Calculated properties

With r2SCAN+rVV10, we obtain for layered hexagonal (held flat) GaN with In on 16.7% of the cation sites (clamped to the wurtzite phase's (0001) plane at -1% biaxial strain, one quasi-random Ga40In8N48 cell) (remark: the same calculation in HSE06 missed its lab check) a calculated E$_g$ (counting any defect levels) of 2.06 eV. Calculations on interstitial Re inside the layer in free-standing monolayer 2H-WSe2 with hybrid DFT (HSE06) (remark: the same atoms are lower as another defect; not checked against measurements) yield a binding energy of the free neutral atom to the sheet (positive if bound) of 0.85 eV. With hybrid DFT (HSE06), we obtain for the gold–oxygen complex (Au$_\text{Si}$–O$_\text{i}$) in Si (minimum-energy configuration at every charge state) a trap level E$_t$ − E$_v$ (+/0) of 0.30 eV, a dε(+1/0)/dP, referenced to the VBM of 1 meV/GPa and a ∂(E$_{CBM}$ − ε(+1/0))/∂P of -19 meV/GPa. Calculations on an intermediate of the gas-phase ligand exchange Ni(acac)2 + AlH(CH3)2 → NiH(acac) + Al(acac)(CH3)2 (triplet, with both the old and the new bonds; acac: acetylacetonate) with ωB97M-V//ωB97X-D3(BJ) (remark: not checked against measurements; a ground state's spin is unsure) yield a 298 K enthalpy referenced to the isolated reactants of -153.0 kJ mol⁻¹. Calculations on V_O defect in the interface region of a-Al$_2$O$_3$ on a-SiO$_2$ (at a depth of 0.5 Å in amorphous SiO$_2$ from interface 1) with DFT (r2SCAN) (remark: one site in one model; shallow levels aren't counted; a lower state of another sort isn't counted) yield a thermodynamically stable charge state with E$_F$ at the valence band maximum of amorphous Al$_2$O$_3$ of 2 e and a most stable charge state when E$_F$ lies at the CBM of a-Al$_2$O$_3$ of 0.00 e. With r2SCAN+rVV10, we obtain for the band of the antisymmetric deformation of CH3 bonded to C (4 modes per cell) at the reacting site after the step O-H* + GaEt3 → O-GaEt2* + C2H6 on hydroxylated monoclinic HfO$_2$($\bar{1}$11) slab carrying 2.3 bridging and 2.3 terminal OH groups per square nanometer (cell area 1.3 nm²) (remark: not checked against measurements; the product may have lower forms) a surface-normal component of the infrared intensity per cell of 7.8 km/mol. With r2SCAN+rVV10, we obtain for an Al atom (bonded to C and 2 Cl, and to O of the surface) of intact adsorbed AlMeCl2 on α-cristobalite SiO2(101) with 2.4 OSiMe3 and 2.4 OH per nm² (coverage 0.61 per nm²) (remark: one of several forms of this termination) an Al–C bond length of 1.94 angstrom, a min. Al-Cl bond distance of 2.13 angstrom, a length of the longest aluminum–chlorine bond of 2.15 angstrom, a length of the Al-O bond to the substrate of 1.92 angstrom and a height above the topmost non-hydrogen atom of the adsorbate-free surface of -1.7 angstrom. Calculations on the reaction ZrHCp2Cl* → ZrCp2Cl* + H* on Al-terminated D023-ZrAl3(110) with harmonic transition-state theory on r2SCAN+rVV10//rev-vdW-DF2 (remark: the same calculation in rev-vdW-DF2 missed its lab check on barriers; an earlier saddle may be higher) yield a log10 of the rate constant of the forward reaction in s⁻¹ at 200 °C of 5.3, a log10 of the rate constant of the forward reaction in s⁻¹ at 300 °C of 6.5, a log10 of the rate constant of the forward reaction in s⁻¹ at 400 °C of 7.4 and a 300 °C reverse rate constant per site at unit coverages, log10(k/s⁻¹) of 8.0. Calculations on the reaction La-O + HCl → La-Cl + H-O of one molecule with one La-O bond in vitreous La$_2$O$_3$ (at one 2.78 Å bond picked for a low transition state and for a low product, with the attacked La bonded to 7 O, and the leaving O to 4 La at angles of 83°, 103° and 163° to the bond) with r2SCAN+rVV10 (remark: this method missed its lab check on reaction energies; a learned potential made the glass; other bonds change too; the search is unsure in glasses with a metal; the molecule falls apart with no barrier; counted from a lower form of the glass) yield a ΔG$_{rxn}$ (25 °C, each gas at 1 bar) of -2.28 eV, a ΔG$_{rxn}$ (400 °C, each gas at 1 bar) of -1.69 eV and a ΔG$_{rxn}$ (900 °C, each gas at 1 bar) of -0.94 eV. Calculations on the aluminum–vacancy pair moving on the silver sublattice in Ag (path: the lowest for long-range travel) with DFT (r2SCAN) (remark: a rival form or path lies close; the same calculation in PBEsol missed its lab check) yield a lowest eigenvalue of the saddle-point elastic dipole tensor relative to the orientation-averaged ground state (positive for lattice expansion) of -0.1 eV, a second-largest eigenvalue of the migration dipole tensor P$_{sad}$ − ⟨P$_{gs}$⟩, ground state averaged over its orientations, positive sign for dilation of 0.3 eV and a ΔP$_{max}$, largest principal elastic dipole of the transition state after subtracting the orientation-averaged ground-state dipole (positive for dilatation of the crystal) of 4.6 eV. Calculations on the reaction Si2Cl6* → 2 SiCl3* on Co/Si-terminated CoSi(100) precovered with 6.8 Cl per nm² (1.17 nm² cell) with RPBE//rev-vdW-DF2 (remark: the layer rearranges into a higher form than its reference, and a lower one may exist; only an estimate, as no saddle converged; it binds differently on the clean surface) yield a change in apparent activation energy relative to the clean surface, both measured from the gas phase of 5.56 eV. With PBEsol on HSE06 geometries, we obtain for a magnesium atom occupying an aluminum lattice site (Mg$_\text{Al}$) in theta-Al$_2$O$_3$ (charge 0, spin 1/2, on the Al site with 6 O at a mean 1.93 Å, about C1 symmetry, nucleus: O with 2 Al at 1.83 to 1.96 Å and 1 Mg at 2.12 Å, with the most spin) (remark: HSE06, which gave the structure, may spread the hole too far) an isotropic hyperfine parameter a for ¹⁷O of -17.6 MHz, an anisotropic ¹⁷O hyperfine coupling constant b (A∥ = a + 2b) of -64.7 MHz, a nuclear quadrupole coupling constant of ¹⁷O of -6.03 MHz and an integrated spin magnetization in the atom's Voronoi volume of 0.437 electrons. With rev-vdW-DF2, we obtain for the Pd_Ir defect 0.3 Å beneath the Al/Ir-terminated (110) surface of IrAl (remark: this method missed its lab check on pure metals) a substitution energy E$_{sub}$ (Pd on the Ir site, elemental solid reference states) of -0.37 eV and an energy of the impurity at this site relative to the same kind of site 4.4 Å deep (negative means more stable here) of -0.74 eV. With r2SCAN+rVV10, we obtain for a single H adatom on clean InAs(110) a shortest distance to an As atom at the most stable adsorption site of 1.51 angstrom, a Δz from the clean surface's topmost atom, at the most stable binding site of 0.73 angstrom, a Bader charge in the ground-state adsorption site of -0.22 e and a size of the adatom's Hirshfeld spin moment at its lowest-energy binding site of 0.00 μB. Calculations on an osmium atom occupying a zirconium lattice site (Os$_\text{Zr}$) in m-ZrO$_2$ (charge 0, spin 1, about C1 symmetry, nucleus: Zr with 7 O at 2.05 to 2.26 Å, 3.19 Å from the atom with the most spin) with PBEsol on HSE06 geometries (remark: not checked against measurements) yield a quadrupole interaction constant eQV_zz/h for zirconium-91 of -21.4 MHz. With DFT (PBEsol), we obtain for monoclinic Hf$_{0.5}$Zr$_{0.5}$O$_2$ of space group P21/c doped with Ga (3.12% of cation sites) and Sc (3.12% of cation sites), compensated by vacancies on 1.56% of O sites (fully relaxed, single Hf$_{15}$Zr$_{15}$GaScO$_{63}$ SQS) (remark: not checked against measurements) a mean high-frequency relative permittivity of 5.08. With r2SCAN on r2SCAN+rVV10 geometries, we obtain for a C atom (in C5H13O2Si; bonded to 2 H and 2 C) of reacted Si(nPr)(OMe)3 (split into C5H13O2Si (on W) and CH3O (on W)) on bare W(110) (coverage 0.67 per nm²) (remark: other products may be lower; a charge-transfer final state, so the main line may lie higher) a C Bader charge (core-hole state, incl. hole charge) of -1.07 e and an extra electrons in the adsorbate's Bader volumes with the core hole relative to the ground state (overestimate of charge transfer) of 0.45. Calculations on the gas-phase dissociation Ti(NHtBu)(OMe)3 → Ti(OMe)3 + NHtBu with r2SCAN-D4//ωB97X-D3(BJ) (remark: not checked against measurements) yield an energy required to break the bond at T = 0 K of 3.32 eV. With rev-vdW-DF2, we obtain for Ir(100): SiHOC(CH$_3$)(CHC(CH$_3$)(O))* -> SiOC(CH$_3$)(CHC(CH$_3$)(O))* + H* (remark: not checked against measurements) a surface reaction energy ΔE, each adsorbate in its own cell of -0.42 eV. Calculations on the reaction BH3(g) → BH2* + H* (dissociative adsorption; BH2 goes to the Ge atom and H to the Si atom) at the two atoms of one dimer (bare Si and bare Ge) on clean, fully strained Si$_{0.5}$Ge$_{0.5}$(001)-2×1, lattice-matched in plane to Si (strain −2.0%) (2.36 nm² surface cell) with RPBE//r2SCAN+rVV10 (remark: r2SCAN+rVV10 missed its lab check on barriers; one random arrangement of the alloy; other bonds change too) yield a reverse reaction barrier of 0.18 eV. With rev-vdW-DF2, we obtain for the band of the antisymmetric C-H stretch of CH3 bonded to Al (2 modes per cell) at the reacting site after the step AlMe2* → AlMe* + Me* (earlier: AlMe3 monomer dissociates at its bond to Me) on bare amorphous-InGaZnO$_4$ surface (cell area 1.2 nm²) (remark: such values missed their lab check in r2SCAN+rVV10; one small patch, and a learned potential made the glass; the product may have lower forms) an intensity-weighted band centre (harmonic) of 3011 1/cm. Calculations on an intermediate of the gas-phase ligand exchange Pt(CH3)2(cod) + AlH(CH3)2 → PtH(CH3)(cod) + Al(CH3)3 (singlet, with both the old and the new bonds; cod: 1,5-cyclooctadiene) with ωB97X-D3(BJ) yield a Pt-C bond length (bond that breaks during the reaction) of 2.37 angstrom, a Mayer bond order of the reaction's scissile Pt–C bond of 0.49, an Al-H bond length (bond that breaks during the reaction) of 1.82 angstrom, a Mayer bond order of the reaction's scissile Al–H bond of 0.45, a d(Pt–H) for the bond formed by the reaction of 1.73 angstrom and a Pt-H Mayer bond order (bond formed by the reaction) of 0.44. With DFT (PBEsol), we obtain for the band of the antisymmetric C-H stretch of CH3 bonded to N (2 modes per cell) at the reacting site after the step SiMe3(NMe2) → SiMe3* + NMe2* on Cu(111) (clean) (cell area 0.9 nm²) (remark: such values missed their lab check in r2SCAN+rVV10; the product may have lower forms) an intensity-weighted band centre (harmonic) of 2931 1/cm. With rev-vdW-DF2, we obtain for Ni-doped Ti(0001) (one substitutional Ni in the topmost layer) (remark: this method missed its lab check on pure metals; magnetic, but relaxed without spin) a substitutional defect formation energy E$_f$ (μ_Ni from ferromagnetic bulk Ni, μ_Ti from bulk Ti) of -0.62 eV and an energy of the impurity at this site relative to the same kind of site 4.5 Å deep (negative means more stable here) of -0.35 eV.